Computed values

Ti(CH3)Cl3* → Ti(CH2)Cl3* + H* over Si-terminated C54-TiSi2(111) in the presence of 17.6 H per nm², 1.36 nm² of surface per periodic cell | rev-vdW-DF2 (remark: this method missed its lab check on clean surfaces' barriers; the layer has a lower arrangement that the search missed; the surface itself rearranges; the layer rearranges into a higher form than its reference, and a lower one may exist; the search may have missed a lower arrangement of the layer; may include a further rebuilding of the surface) | transition-state energy relative to the gas-phase reactant 0.74 eV
the reaction NH3* → NH2* + H* on Ru(0001) precovered with 1.9 Me-amd per nm², 1.59 nm² cell, Me-amd: N,N'-dimethylacetamidinate | optB88-vdW//rev-vdW-DF2 (remark: the same calculation in rev-vdW-DF2 missed its lab check on clean surfaces' barriers; any barrier to entering the layer is left out) | transition-state energy relative to the gas-phase reactant 0.26 eV
H transfer to the surface (SiHCl3* → SiCl3* + H*) on the Si-terminated (112) slab of tetragonal MoSi2 with a preadsorbed Br layer of 6.5 atoms nm⁻², 1.24 nm² of surface per periodic cell | optB88-vdW//rev-vdW-DF2 (remark: the same calculation in rev-vdW-DF2 missed its lab check on clean surfaces' barriers; the layer has a lower arrangement that the search missed; the surface itself rearranges; counts from the reactant's rearranged layer; the top may be too high, as its layer is in a higher form than the reactant's) | transition-state energy relative to the gas-phase reactant 1.24 eV
reaction Rh(acac)3* → Rh(CH3C(O)CHC(CH2)O)(acac)2* + H* on Rh(211) precovered with 0.6 CH3 per nm², 1.78 nm² cell, acac: acetylacetonate | optB88-vdW//rev-vdW-DF2 (remark: the same calculation in rev-vdW-DF2 missed its lab check on clean surfaces' barriers; any barrier to entering the layer is left out) | transition-state energy relative to the gas-phase reactant -2.34 eV
elementary step CF3CHO* → CF3CO* + H* on I-covered Ir(111) with 2.9 preadsorbed I atoms per nm², 1.03 nm² of surface per periodic cell | RPBE//rev-vdW-DF2 (remark: any barrier to entering the layer is left out; only an estimate, as no saddle converged) | transition-state energy relative to the gas-phase reactant 0.07 eV
SiBr2Cl2* dissociation to SiBrCl2* + Br* over Si-terminated HfSi(210) (lattice constants b < c < a) | RPBE//rev-vdW-DF2 | transition-state energy relative to the gas-phase reactant 0.43 eV
Ti(CH3)Cl3* → TiCl3* + CH3* on Si/Ti-terminated Ti5Si3(0001) | rev-vdW-DF2 (remark: this method missed its lab check; a stray imaginary mode, so a lower structure may lie near; the program warned about an electronic state; it probably has a faster way to split) | transition-state energy relative to the gas-phase reactant -2.66 eV
reaction NiCp(NO)* → Ni(Cp)* + NO* on Al/Ni-terminated NiAl(110) precovered with 4.3 C2H5 per nm², 0.94 nm² of surface per periodic cell | RPBE//rev-vdW-DF2 (remark: the barrier may be too high, as the path starts above the reactants' lowest state; the layer rearranges into a higher form than its reference, and a lower one may exist) | transition-state energy relative to the gas-phase reactant 1.83 eV | change in transition-state energy from the clean surface, with both energies relative to the gas 1.75 eV
bond scission in Nb(CH3)3Cl2* yielding Nb(CH3)3Cl* + Cl* on Si-terminated NbSi2(10-12) after adsorption of an additional 13.7 Si atoms nm⁻², 1.53 nm² of surface per periodic cell | RPBE//rev-vdW-DF2 (remark: the layer has a lower arrangement that the search missed; the barrier may be too high, as the path starts above the reactants' lowest state) | transition-state energy relative to the gas-phase reactant 1.37 eV | change in transition-state energy from the clean surface, with both energies relative to the gas 0.77 eV
surface reaction RuF5* → RuF4* + F* on aluminum-terminated RuAl(100) precovered with 4.7 C2H5/nm², 1.07 nm² of surface per periodic cell | r2SCAN+rVV10//rev-vdW-DF2 (remark: the same calculation in rev-vdW-DF2 missed its lab check on clean surfaces' barriers; the layer rearranges into a higher form than its reference, and a lower one may exist) | transition-state energy relative to the gas-phase reactant -7.19 eV | change in transition-state energy from the clean surface, with both energies relative to the gas 1.30 eV
dissociation of adsorbed SiH2I2 into SiH2I* and I* on Si-terminated WSi2(112) (tetragonal phase) bearing 4.8 CH3 per nm², 1.24 nm² of surface per periodic cell | RPBE//rev-vdW-DF2 (remark: the barrier may be too high, as the path starts above the reactants' lowest state; the surface itself rearranges; the layer rearranges into a higher form than its reference, and a lower one may exist) | transition-state energy relative to the gas-phase reactant 2.42 eV
the reaction AlI3* → AlI2* + I* on Al-terminated γ-TiAl(110) precovered with 3.7 CH3CH(CH3)O per nm², 1.37 nm² cell | RPBE//rev-vdW-DF2 (remark: the saddle has no imaginary mode on a rigid slab; the layer rearranges into a higher form than its reference, and a lower one may exist; the search may have missed a lower arrangement of the layer; the barrier may be too low, as DFT didn't follow the whole path; any barrier to entering the layer is left out; an earlier saddle may be higher) | transition-state energy relative to the gas-phase reactant 2.06 eV
elementary step Mo(C6H6)2* → Mo(C6H6)* + C6H6* over Mo(321) in the presence of 6.6 preadsorbed CO species per nm², 1.67 nm² of surface per periodic cell | optB88-vdW//rev-vdW-DF2 (remark: the same calculation in rev-vdW-DF2 missed its lab check on clean surfaces' barriers; the saddle has no imaginary mode on a rigid slab; a lower path may have been missed) | transition-state energy relative to the gas-phase reactant -2.73 eV
the reaction Si2Cl6* → 2 SiCl3* on Si-terminated CoSi2(111) precovered with 3.4 acac per nm², 1.49 nm² cell, acac: acetylacetonate | r2SCAN+rVV10//rev-vdW-DF2 (remark: the same calculation in rev-vdW-DF2 missed its lab check on clean surfaces' barriers; the layer has a lower arrangement that the search missed; counts from the reactant's rearranged layer; the top may be too high, as its layer is in a higher form than the reactant's; the barrier may be too low, as DFT didn't follow the whole path) | transition-state energy relative to the gas-phase reactant 2.17 eV
H loss from adsorbed Co(CH2CHCH2)(CO)3 to give Co(CH2CHCH)(CO)3* and H* on the Co/Si termination of CoSi(100) after preadsorption of 6.4 Cl atoms nm⁻², 1.56 nm² of surface per periodic cell | RPBE//rev-vdW-DF2 (remark: the barrier may be too high, as the path starts above the reactants' lowest state; the surface itself rearranges; the layer rearranges into a higher form than its reference, and a lower one may exist; any barrier to entering the layer is left out) | transition-state energy relative to the gas-phase reactant 2.73 eV
Si2H6* → SiH3SiH2* + H* step on CsCl-type RuSi(110) with Ru/Si termination and a tmm precoverage of 2.1 nm⁻², 0.97 nm² cell, tmm: trimethylenemethane | r2SCAN+rVV10//rev-vdW-DF2 (remark: the same calculation in rev-vdW-DF2 missed its lab check on clean surfaces' barriers) | transition-state energy relative to the gas-phase reactant -2.32 eV | change in transition-state energy from the clean surface, with both energies relative to the gas 0.21 eV
surface reaction Si3H8* → SiH3SiHSiH3* + H* on silicon-terminated TaSi2(10-12) precovered with 7.9 CH3/nm², 1.53 nm² of surface per periodic cell | rev-vdW-DF2 (remark: this method missed its lab check on clean surfaces' barriers; the layer has a lower arrangement that the search missed; the saddle has no imaginary mode on a rigid slab; the surface itself rearranges; counts from the reactant's rearranged layer; the top may be too high, as its layer is in a higher form than the reactant's; any barrier to entering the layer is left out; the saddle is mainly another motion than the bond's breaking; further bonds break past the saddle) | transition-state energy relative to the gas-phase reactant 1.20 eV
reaction Rh(CH2CHCH2)(CO)2* → Rh(CO)2* + CH2CHCH2* on Si-terminated MnP-type RhSi(011) (axes b < a < c) precovered with 7.6 CH3 per nm², 1.58 nm² of surface per periodic cell | rev-vdW-DF2 (remark: this method missed its lab check on clean surfaces' barriers; the saddle has no imaginary mode on a rigid slab; the layer rearranges into a higher form than its reference, and a lower one may exist; the search may have missed a lower arrangement of the layer) | transition-state energy relative to the gas-phase reactant -0.45 eV | change in transition-state energy from the clean surface, with both energies relative to the gas 2.22 eV
reaction Si2H6* → SiH3SiH2* + H* on Si-terminated PtSi(011) (axes b < a < c) precovered with 3.8 CH3 per nm², 1.58 nm² of surface per periodic cell | rev-vdW-DF2 (remark: this method missed its lab check on clean surfaces' barriers; any barrier to entering the layer is left out) | transition-state energy relative to the gas-phase reactant -0.14 eV
cleavage of adsorbed Ni(CH2CHCH2)2 to adsorbed Ni(CH2CHCH2)(CH2CCH2) plus adsorbed H on Ni-terminated δ-Ni2Si(100) (b < a < c) precovered to 22.9 Ni per nm², 1.05 nm² of surface per periodic cell | optB88-vdW//rev-vdW-DF2 (remark: the same calculation in rev-vdW-DF2 missed its lab check on clean surfaces' barriers; the program warned about an electronic state; only an estimate, as no saddle converged) | transition-state energy relative to the gas-phase reactant -2.54 eV
SiCl4* → SiCl3* + Cl* on N-precovered, Si-terminated Mo3Si(110) (11.8 N/nm²), 1.35 nm² of surface per periodic cell | r2SCAN+rVV10//rev-vdW-DF2 (remark: the same calculation in rev-vdW-DF2 missed its lab check on clean surfaces' barriers; the layer has a lower arrangement that the search missed; the surface itself rearranges; counts from the reactant's rearranged layer; may include a further rebuilding of the surface) | transition-state energy relative to the gas-phase reactant -0.17 eV
reaction Cu(hfac)2* → Cu(hfac)* + hfac* on Al-terminated θ-CuAl2(001) precovered with 1.6 CH3CH(CH2)CH3 per nm², 1.83 nm² cell, hfac: hexafluoroacetylacetonate | optB88-vdW//rev-vdW-DF2 (remark: the same calculation in rev-vdW-DF2 missed its lab check on clean surfaces' barriers; the layer has a lower arrangement that the search missed; the saddle has no imaginary mode on a rigid slab; the surface itself rearranges; the top lies below the separated reactants or products) | transition-state energy relative to the gas-phase reactant -6.69 eV | change in transition-state energy from the clean surface, with both energies relative to the gas -0.39 eV
reaction Si2H6* → 2 SiH3* on Si-terminated IrSi(011) (axes b < a < c) precovered with 2.5 CH2CHCH2 per nm², 1.57 nm² of surface per periodic cell | rev-vdW-DF2 (remark: this method missed its lab check on clean surfaces' barriers; the path may rise further; any barrier to entering the layer is left out; only an estimate, as no saddle converged) | transition-state energy relative to the gas-phase reactant -0.12 eV